Calculated properties

Calculations on the reaction AlMe3 → C3H8Al* + H* (by C-H scission; AlMe3 = trimethylaluminium) at a full inhibitor layer of butanethiol (bound by BuSH → C4H9S* + ½ H2; 5.7 per nm²), less one molecule per cell, on clean Ru(0001) (A = 1.57 nm² per cell) with r2SCAN+rVV10 (remark: not checked against measurements; from a constrained structure, not a true saddle; the top may be a constrained point on the way into the layer) yield an E_TS relative to the separated reactants of -0.28 eV and a ΔE_TS = E_TS(with inhibitor) − E_TS(without inhibitor), best site on each surface of 1.43 eV.

Calculations on a Ga atom (neighbours O at 1.82, 1.85 and 1.89 Å; nearest metal Zn at 3.16 Å; 1.84 Å from the defect) with the most spin in its sphere at an O vacancy (charge +1; the missing O was bonded to 2 In, 1 Ga and 1 Zn; nearest metals Ga at 1.8 Å, Zn at 2.3 Å, In at 2.4 Å, In at 3.1 Å and Ga at 3.7 Å) in low-density a-InGaZnO4 (ρ = 5.24 g/cm³) with DFT-r2SCAN (remark: not checked against measurements; a learned potential made the glass; this method's Ga and In couplings were 30 to 70% too small in two measured radicals; the isotropic part lacks core polarization; this form is never the stable one in HSE06) yield an isotropic component of the ⁶⁹Ga hyperfine coupling tensor of 1971 MHz, a ⁶⁹Ga principal HFCC (smallest in magnitude) of 1909 MHz, an intermediate-magnitude principal value of the ⁶⁹Ga hyperfine tensor of 1909 MHz and a principal ⁶⁹Ga hyperfine coupling constant of largest magnitude of 2095 MHz.

Calculations on the etch step (*O)Si(OH)3 + H2O(g) → *OH + Si(OH)4(g) (H2O breaking the last Si-O back bond, with a neighbouring group of the surface as the proton's relay; once the site has reacted with 1 H2O) on a-SiO2 with 4.1 OH/nm² (initial first coordination shell of one Si: four O neighbors at 1.61, 1.62, 1.63, 1.64 Å, in-plane cell area 1.45 nm²) with transition-state theory on ωB97M-V//r2SCAN+rVV10 with a CCSD(T) cluster correction (remark: r2SCAN+rVV10 missed its lab check on barriers; one patch of a glass that a learned potential made; one site of one small amorphous model; the products lie above the transition state; the surface is metastable, as it has a lower form) yield a log10 of the reaction rate per free site (s⁻¹) from the gas at 1 Torr and 25 °C of -12.8, a log10 of the reaction rate per free site (s⁻¹) from the gas at 1 Torr and 250 °C of -6.8, a log10 of the reaction rate per free site (s⁻¹) from the gas at 1 Torr and 600 °C of -3.6, a log10 k (k in s⁻¹) at 25 °C, starting from the adsorbed state of -10.7, a log10 k (k in s⁻¹) at 250 °C, starting from the adsorbed state of -1.1 and a log10 k (k in s⁻¹) at 600 °C, starting from the adsorbed state of 3.9.

Calculations on a Hf atom (bonded to 3 N and 5 C) of gaseous (cyclopentadienyl)tris(dimethylamido)hafnium (HfCp(NMe2)3) (isolated molecule) with RPBE ΔSCF on r2SCAN+rVV10 geometries (remark: its lab check passed, but lacked some of these elements; its calibration, in a metal, may not carry over; less sure for a transition metal in a compound) yield a Hf 4f7/2 BE (vs. E_vac, one-point calibration to experiment) of 20.24 eV.

With r2SCAN ΔSCF on HSE06 geometries, we obtain for a Si atom (bonded to 3 N at 1.68 to 1.78 Å and 1 Si at 2.30 Å; 0.8 Å into the amorphous Si2N2O from the interface) in a stack of Si2N2O on Si(001) (remark: atoms' shifts narrowly missed their lab check; one small model of the interface; the frozen core made Si's shifts 12% too large in test molecules; includes this model's interface dipole) a Si 2p binding energy shift relative to the average inside the Si layer of 1.47 eV.

With rev-vdW-DF2//r2SCAN+rVV10, we obtain for the reaction Mo(NMe2)4 → C8H23MoN4* + H* (by C-H scission; Mo(NMe2)4 = tetrakis(dimethylamido)molybdenum) at a full inhibitor layer of bis(dimethylamino)dimethylsilane (bound by SiMe2(NMe2)2 → SiC6H17N2* + ½ H2; 2.0 per nm²) on clean Mo(110) (A = 1.54 nm² per cell) (remark: not checked against measurements; its electronic state is in doubt; the inhibitors move aside, over an unknown barrier) a reaction barrier from the adsorbed state of 1.68 eV.

With rev-vdW-DF2//r2SCAN+rVV10, we obtain for HF on hydroxylated m-ZrO2(-111) (2.3 terminal OH, 2.3 bridging OH, 2.3 H2O per nm²) (coverage 0.75 per nm², reacted: split into F (on Zr) and H (on O), 1 F-H bond opened) (remark: not checked against measurements; other products may be lower) an adsorption energy with surface reaction, referenced to the gas-phase molecule (exothermic negative) of -1.57 eV.

With HSE06-D3(BJ)//r2SCAN+rVV10, we obtain for the reaction Zr* + 4 F* + 2 HCl(g) → Zr vacancy + ZrF2Cl2(g) + 2 HF(g) at a top Zr atom (originally bonded to already come out onto the surface, 6.4 Å from its site, and has 6 F) on fluorine-terminated m-ZrO2(-111) with a F surface density of 18.0 nm⁻² (reconstructed surface, 1.33 nm² cell) (remark: r2SCAN+rVV10 missed its lab check on which materials etch; the surface has many rebuilt forms, and lower ones may exist; the surface is metastable, as it has a lower form) a ΔE_overall per atom removed of 2.75 eV.

With CCSD(T)//ωB97X-D3(BJ), we obtain for the gas-phase dissociation GaMe2(NMe2) → GaMe2 + NMe2 (remark: not checked against measurements) a bond dissociation energy (BDE) at 0 K of 3.57 eV.

With HISS, we obtain for O vacancy with added Cl near the amorphous HfO2/amorphous InGa3Zn2O8 interface (z = 0.7 Å into amorphous InGa3Zn2O8, with z = 0 at interface 1) (remark: one site in one model; a nearby site is lower; a lower state of another sort isn't counted; a lower structure may be missing; not checked against measurements) an E_b(Cl) at E_F = E_V of a-InGa3Zn2O8 (vs. free Cl atom, E_b > 0 means bound) of -0.51 eV and a dissociation energy for release of a free Cl atom, E_F at midgap of a-InGa3Zn2O8 of 1.39 eV.

With optB86b-vdW on r2SCAN geometries, we obtain for Pt diffusing by the vacancy mechanism in tetragonal AlN2Ti in I41/amd, no. 141 (ordered alloy, substitutional on the N site, paired with a N vacancy) (remark: the same calculation in r2SCAN missed its lab check) a Q at fixed vacancy concentration of 2.56 eV.

With DFT-r2SCAN, we obtain for P migration by the interstitial mechanism in 4H-SiC in P63mc (path: the lowest for long-range travel within one plane, charge +3) (remark: a rival form or path lies close; not checked against measurements) a lowest principal component of the activation elastic dipole tensor, transition state minus the orientation average of the ground state (positive if the crystal expands) of -19.1 eV, a middle eigenvalue of ΔP = P_saddle − ⟨P_ground state⟩, with ⟨ ⟩ the average over orientations (positive for lattice expansion) of -17.7 eV and a ΔP_max, largest principal elastic dipole of the transition state after subtracting the orientation-averaged ground-state dipole (positive for dilatation of the crystal) of -10.7 eV.

Calculations on F on N's site next to a vacancy of Ga in wurtzite GaN in P63mc (charge +1, spin 1, about Cs symmetry, nucleus: F with 3 Ga at 2.08 to 2.11 Å, part of the defect, 3.6 Å from the atom with the most spin) with PBEsol on HSE06 geometries (remark: the ground state is unsure; in a test radical the isotropic part was over 25% off the all-electron value) yield a ¹⁹F isotropic hfc constant of -4.85 MHz and an anisotropic ¹⁹F hyperfine constant b (A∥ = a + 2b) of 0.46 MHz.

Calculations on BN on Ir(211) with r2SCAN+rVV10//rev-vdW-DF2 (remark: the same calculation in rev-vdW-DF2 missed its lab check) yield a ΔE_f (vs. BH3(g), NH3(g), H2(g)) of -2.10 eV.

Calculations on gaseous Ge(O)Me⁺ (singlet, cation of: methyloxogermanium) with ωB97X-D3(BJ) yield a ZPE correction of 1.073 eV, a min. harmonic vib. freq. of 162 cm-1 and a harmonic wavenumber of the highest-frequency mode of 3178 cm-1.

Calculations on the reaction Mg* + 2 HCOOH(g) → Mg vacancy holding 2 H + Mg(HCOO)2(g) at a top Mg atom (originally bonded to 5 O) on clean MgO(100) (surface area of 1.41 nm² per cell) with rev-vdW-DF2//r2SCAN+rVV10 (remark: r2SCAN+rVV10 missed its lab check on which materials etch) yield a ΔE_overall per atom removed of 0.59 eV.

With RPBE on r2SCAN+rVV10 geometries, we obtain for one Zn atom on free-standing graphene with a divacancy whose 4 rim atoms are replaced by O (remark: not checked against measurements) a ΔE‡ for passage through the sheet, relative to the landing site of 3.85 eV.

Calculations on CH3CHCH2 on the mixed hafnium/nitrogen-terminated HfN (100) surface with optB88-vdW//rev-vdW-DF2 (remark: the same calculation in rev-vdW-DF2 missed its lab check on binding energies; the program warned about an electronic state) yield a free energy of adsorption with harmonic vibrational contributions at 200 °C and 10 Pa of 0.12 eV, a free energy of adsorption with harmonic vibrational contributions at 300 °C and 10 Pa of 0.38 eV and a free energy of adsorption with harmonic vibrational contributions at 400 °C and 10 Pa of 0.65 eV.

Calculations on a (0001)-oriented surface of hexagonal N4Si3 in P63/m, no. 176 (β-Si3N4-type structure, 17.4 Å slab, relaxed in the 1×1 cell, cut between atomic planes 1.45 Å apart, with Si and N outermost on both sides, on one of the slab's two faces, for the Si atom 0.61 Å below the outermost atom) with DFT-r2SCAN (remark: may depend on the slab's thickness) yield a vertical shift from the bulk lattice site (positive towards the vacuum) of -0.13 Å, a lateral displacement from the bulk site (the lower of its 2 distinct values) of 0.64 Å, a lateral displacement from the bulk site (the higher of its 2 distinct values) of 0.65 Å, a Bader charge of 3.04 e and a d_min(Si-N) of 1.678 Å.

With r2SCAN with HSE06 band edges, we obtain for Al at an interstitial site in LiNbO3-type LiO3Ta (remark: a lower state may be missing; the guest may have taken a host atom's site; such peaks were too low in GaN) an emission peak energy for radiative hole capture in charge state +2 of 4.09 eV.

With rev-vdW-DF2, we obtain for AlH2(acac) adsorbed on Al/Co-terminated CoAl(110) (acac: acetylacetonate) (remark: this method missed its lab check on binding energies; some starts fell apart, so it may be short-lived) a free energy of adsorption with harmonic vibrational contributions at 200 °C and 10 Pa of -2.11 eV, a free energy of adsorption with harmonic vibrational contributions at 300 °C and 10 Pa of -1.83 eV and a free energy of adsorption with harmonic vibrational contributions at 400 °C and 10 Pa of -1.55 eV.

With DFT-PBEsol, we obtain for monolayer NbOBr2 in the NbOI2 structure (at -2% strain along the halogen-bridged axis with the other axis held, relaxed from a polar start) (remark: the same calculation in r2SCAN+rVV10 missed its lab check) a polar displacement of the metals along the metal-oxygen chain axis of 0.102 Å.

Calculations on the dissociation of adsorbed CH3CH2CH2 into adsorbed CH3CH2CH and H on Rh(211) with harmonic transition-state theory on r2SCAN+rVV10//rev-vdW-DF2 (remark: the same calculation in rev-vdW-DF2 missed its lab check on barriers; the slab's lower magnetic state isn't used) yield a log10 of the forward rate coefficient in s⁻¹ at 200 °C of 10.5, a log10 of the forward rate coefficient in s⁻¹ at 300 °C of 10.9, a log10 of the forward rate coefficient in s⁻¹ at 400 °C of 11.3 and a log10(k_rev/s⁻¹) at 300 °C, per site at unit coverages of 8.0.

Calculations on the reaction Hf(Me2amd)2* + Cl* + H(Me2amd)(g) → Hf(Me2amd)3* + HCl(g) (Me2amd = N,N'-dimethylacetamidinate) at a top Hf atom (originally bonded to 4 O and 3 Cl) on chlorinated monoclinic HfO2(-111), with 9.2 Cl per nm² (1.31 nm² cell) with rev-vdW-DF2//r2SCAN+rVV10 (remark: not checked against measurements; includes the strain of a crowded layer; may include a rearrangement of the surface) yield a ΔE_uptake of the ligand of 0.32 eV.

Calculations on an O dangling bond (backed by one Si) with added H near the interface of SiO2 on the polar faces of 4H-SiC (3.3 Å into the amorphous SiO2 from interface 1, the Si face, (0001), of 4H-SiC against SiO2) with DFT-HSE06 (remark: one site in one model; a lower structure may be missing; this method missed its lab check) yield a passivation reaction energy E_r w.r.t. H2 molecules, with the Fermi energy at the centre of the 4H-SiC band gap (negative values exothermic) of -2.79 eV.

With transition-state theory on optB88-vdW//r2SCAN+rVV10 (no better than guessing on published processes), we obtain for the initial uptake of methoxo(methyl)bis(methylcyclopentadienyl)hafnium after the inhibitor bis(dimethylamino)dimethylsilane (100 Pa; a layer with a one-molecule gap in each cell wherever it stays) on bare Cu(111) vs. a-SiO2 (4.1 OH/nm²) (precursor supplied at 10 Pa) (remark: r2SCAN+rVV10 missed its lab check on sticking probabilities; first steps on ideal surfaces, not a film's selectivity; one patch of a glass that a learned potential made; the limits are for a further step that takes 1 s or no time; the reference surface relaxed to a lower form; the slab has a lower form; this approach missed its lab check on selectivity; uptake on Cu(111) may be too high; uptake on SiO2 may be too high) a lower bound on log10(r_uptake on Cu(111) / r_uptake on SiO2) at 150 °C of -7.0, a lower bound on log10(r_uptake on Cu(111) / r_uptake on SiO2) at 250 °C of -5.6, a lower bound on log10(r_uptake on Cu(111) / r_uptake on SiO2) at 350 °C of -4.6, an upper end of the range of log10(rate on Cu(111) / rate on SiO2) for uptake at 150 °C of 1.2, an upper end of the range of log10(rate on Cu(111) / rate on SiO2) for uptake at 250 °C of 1.0 and an upper end of the range of log10(rate on Cu(111) / rate on SiO2) for uptake at 350 °C of 0.9.

With a collision-limit estimate on ωB97M-V//PBE0-D3(BJ), we obtain for the gas-phase reaction W(CO)5(thf) → W(CO)4(thf) + CO (thf: tetrahydrofuran) (remark: not checked against measurements) a log₁₀ of the upper-bound high-pressure-limit rate coefficient in s⁻¹ at 200 °C of 1.3, a log₁₀ of the upper-bound high-pressure-limit rate coefficient in s⁻¹ at 300 °C of 4.2 and a log₁₀ of the upper-bound high-pressure-limit rate coefficient in s⁻¹ at 400 °C of 6.3.

With r2SCAN with semicore states, we obtain for a Zn atom (bonded to 4 O at 1.93 to 2.01 Å) (the lower in coupling of 2 such) in amorphous indium-zinc oxide (1:1 In:Zn) (defect-free, melt-quenched sample 2) (remark: such values missed their lab check; a learned potential made the glass) a ⁶⁷Zn quadrupole coupling constant (C_Q) of 12.8 MHz.

Calculations on the reaction GeCl4 → GeCl3* + Cl* on clean silicon (100) surface with p(2×2) ordering of buckled dimers (A = 1.18 nm² per cell) with rev-vdW-DF2//r2SCAN+rVV10 (remark: not checked against measurements) yield a final-state energy with products adsorbed, relative to reactants at infinite separation of -3.09 eV.

Calculations on the reaction 1/2 I2(g) → I(surface) on Cu(100) slab, initially bare, with I surface coverage of 3.9 atoms per square nanometre (surface area of 1.01 nm² per cell) with RPBE//r2SCAN+rVV10 (remark: r2SCAN+rVV10 missed its lab check) yield a mean energy of reaction for building up this coverage from zero of -1.41 eV and an incremental reaction energy, averaged from 1.0 per nm² up to this coverage of -1.43 eV.

Calculations on an O atom (bonded to 3 Al at 1.80 to 1.90 Å; 1.9 Å from the defect's centre; 3.8 Å into the amorphous Al2O3 from the interface) at an O vacancy (charge +2; 5.1 Å into the amorphous Al2O3 from the interface) in a stack of amorphous Al2O3 on amorphous InGaZn4O7 with HSE06 ΔSCF (remark: atoms' shifts narrowly missed their lab check; one small model of the interface; includes a wider rearrangement of the stack; includes this model's interface dipole) yield an oxygen 1s binding energy minus its average over the interior of the amorphous InGaZn4O7 lacking the defect of 2.55 eV.

Calculations on wurtzite AlN with Ga on 16.7% of the cation sites (stress-free, one quasi-random Al40Ga8N48 cell) with DFT-r2SCAN yield a v_L along c at constant D of 10.46 km s⁻¹.